Simulation summary

According to r²SCAN+rVV10, a (0 1 0)-oriented surface of MgCd2Se3 in Imm2 has an ionization potential of 6.31 eV.

According to r2SCAN, the (11-1) surface of LaCuTeS in P21/c has an ionization potential of 4.73 eV.

According to r2SCAN, a (1 0 1)-oriented surface of Ca2BeSi2O7 in P-42_1m has an ionization potential of 6.11 eV.

At the r²SCAN+U level, a (1 5 1)-oriented surface of Na4Ni3Sb2O10 in C2/m shows an ionization potential of 4.68 eV.

At the r2SCAN level, a (11-24)-oriented surface of CaAuP in P6_3/mmc shows an ionization potential of 3.68 eV.

According to r²SCAN+rVV10, a (1 0 0)-oriented surface of calcium-ferrite-type CaGa2O4 has an ionization potential of 4.34 eV.

According to r2SCAN, a (10-14)-oriented surface of InAl(BO3)2 in R-3 has an ionization potential of 7.54 eV.

According to r2SCAN, a (0 0 1)-oriented surface of CuGa2AsSe2 in I-4m2 has an ionization potential of 4.87 eV.

At the r2SCAN level, a (1 0 0)-oriented surface of Sr2P2S6 in P2_1/c shows an ionization potential of 6.12 eV.

According to r2SCAN, the (100) surface of Cu2HgSiSe2S2 in C2 has an ionization potential of 5.01 eV.

At the r2SCAN level, a (0 1 0)-oriented surface of K4GaAl2Si3O12Br in Cc shows an ionization potential of 5.20 eV.

At the r2SCAN level, a (10-11)-oriented surface of MgIn5S8 in R-3m shows an ionization potential of 6.09 eV.

At the r2SCAN level, a (1 1 0)-oriented surface of KCuO in I4/mmm shows an ionization potential of 2.74 eV.

According to r2SCAN, a (1 0 1)-oriented surface of CuCdGaS3 in C222_1 has an ionization potential of 5.48 eV.

At the r²SCAN+rVV10 level, a (1 1 0)-oriented surface of Al2BiAs in I-42d shows an ionization potential of 5.01 eV.

According to r2SCAN, the (001) surface of CuTaS3 in Pnma has an ionization potential of 5.74 eV.

At the r²SCAN+rVV10 level, a (1 1 2)-oriented surface of ordered ZnTe0.5S0.5 in P-4m2 shows an ionization potential of 5.66 eV.

According to r2SCAN, a (2 0 -1)-oriented surface of PdSiS3 in C2/m has an ionization potential of 6.18 eV.

According to r2SCAN, a (0 0 1)-oriented surface of Li5ReO5 in C2/m has an ionization potential of 1.70 eV.

According to r2SCAN, a (0 0 1)-oriented surface of kusachiite (Bi2CuO4) has an ionization potential of 4.91 eV.

According to r2SCAN, a (0 1 0)-oriented surface of Li2CdTiO4 in Pmn2_1 has an ionization potential of 6.35 eV.

According to r²SCAN+rVV10, the (11-1) surface of baddeleyite-type NbON in P21/c has an ionization potential of 6.57 eV.

At the r2SCAN level, a (0001)-oriented surface of Li2CdO2 in P-3m1 shows an ionization potential of 4.01 eV.

At the LDA level, the (0001) surface of Sb2Te3 in R-3m shows an ionization potential of 5.01 eV.